Crystal	Space group	System	Theory	Remark	Result
CH₃C(CH)CH₃(ad) → CH₃C(C)CH₃(ad) + H(ad) on β-Mo₂N(001) (Mo/N-terminated)	-	-	harmonic transition-state theory on RPBE//rev-vdW-DF2	-	log10(k_1/s⁻¹), forward step, T = 200 °C 11.8; log10(k_1/s⁻¹), forward step, T = 300 °C 12.1; log10(k_1/s⁻¹), forward step, T = 400 °C 12.3; log10(k_rev/s⁻¹) at 300 °C, per site at unit coverages 5.9
an O vacancy in amorphous In-Ga-Zn oxide (In:Ga:Zn = 1:1:4)	-	156-atom sample no. 5, Fermi level at the conduction band minimum, against ½O2	r²SCAN	a learned potential made the glass; not checked against measurements; corrected for the glass's own relaxation	E_f + E_m (lowest formation energy, long-range migration barrier), q = +2 3.34 eV
one Cl atom replacing one O atom in a-InGaZnO₄ cooled at a rate of 270 K ps⁻¹	-	nearest neighbors of the original O atom: Ga (1.83 Å), Zn (2.02 Å), In (2.14 Å), In (2.21 Å), E_F = E_C, vs. ½Cl₂ and ½O₂	r²SCAN	a learned potential made the glass; not checked against measurements; one site in one model; in a larger cell the conduction band may take its electrons; includes a lasting rearrangement of the glass	energy required to form the defect in charge state -1 3.74 eV
molybdenum	Im3̄m, no. 229	Ru solute–vacancy exchange jump into a neighboring Mo site, d = 2.73 Å, Δ(x, y, z) = (0.5, 0.5, 0.5) in fractional coordinates	r2SCAN + a wind-force scattering model	this method missed its lab check; its sign is often wrong in transition metals	electron-wind coefficient K = Z*_wind ρ for current along the jump (negative for a push along the electron flow) -144 μΩ cm
EtSH adsorbed on bare bixbyite Y2O3(111)	-	coverage 0.52 per nm², intact	RPBE-D3//r2SCAN+rVV10	not checked against measurements; at best metastable, as a reacted form is lower in r2SCAN+rVV10	ΔE_ads (negative means binding) -0.88 eV
reaction of HCl with Ge(OH)₂F–OGe(OH)₃ (model compound for GeO₂) that cleaves the Ge–O linkage in aqueous solution	-	3 extra explicit H2O, [preassociated etchant] = 1 M, associative mechanism	PBE0-D3(BJ)/SMD//B3LYP-D4	this method missed its lab check	ΔG‡(25 °C, largest rise from reactants or any earlier minimum) 28.8 kJ/mol; log10 k (Eyring, per bond, k in s⁻¹, 25 °C, 1 M preassociated etchant) 7.7
gas-phase reaction Ca(EtCp)2 → Ca(EtCp) + EtCp	-	-	r2SCAN-D4//PBE0-D3(BJ)	not checked against measurements	enthalpy of bond dissociation at 298 K 372.2 kJ/mol
4-layer WSe₂ with AbA BcB CbC BcB stacking	-	sites labeled bottom to top, uppercase for anions and lowercase for cations	rev-vdW-DF2 with spin-orbit coupling	not checked against measurements	theoretical band gap E_g 0.97 eV
bare Ni(110) following hydrogen adsorption, 2.9 × 10¹⁴ cm⁻² H added	-	removal of one surface atom as Ni(g), 0.68 nm² supercell	r2SCAN+rVV10	not checked against measurements; an upper bound; its electronic state is in doubt	removal energy at the easiest site found, with any ligands taken from the surface 5.37 eV
gaseous SbCl5	-	name: antimony pentachloride	binary-encounter-Bethe (BEB) theory on Hartree-Fock orbitals with an ωB97M-V threshold	not checked against measurements	total electron-impact ionization cross section Q_ion(12 eV) 0.101 Å²; total electron-impact ionization cross section Q_ion(15 eV) 1.65 Å²; total electron-impact ionization cross section Q_ion(20 eV) 6.13 Å²; total electron-impact ionization cross section Q_ion(30 eV) 12.2 Å²; total electron-impact ionization cross section Q_ion(50 eV) 17.2 Å²; total electron-impact ionization cross section Q_ion(70 eV) 18.1 Å²
bare NiSi(010), in the setting Pnma, whose b is the shortest axis	-	C atom (in CH3; bonded to 3 H, and to Si of the surface; 1.5 Å above the adsorbate-free surface's top heavy atom) of reacted GaMe3 (split into CH3Ga (on Ni and Si) and 2 × CH3 (on Si)), coverage 0.89 per nm²	PBEsol ΔSCF on r2SCAN+rVV10 geometries	not checked against measurements; the thin slab distorts; the surface is metastable, as it has a lower form; other products may be lower	ΔBE(C 1s) vs. C bonded to 3 H and Ga in GaMe3(g) (adsorbate-free surface work function added) -1.19 eV
the gas-phase reaction PtCl2 → PtCl + Cl	-	-	a collision-limit estimate on ωB97M(2)//PBE0-D3(BJ)	not checked against measurements; spin-orbit coupling is treated only roughly; the program warned about an electronic state	log10 k_∞ (s⁻¹), upper bound, 200 °C -20.3; log10 k_∞ (s⁻¹), upper bound, 300 °C -13.8; log10 k_∞ (s⁻¹), upper bound, 400 °C -9.2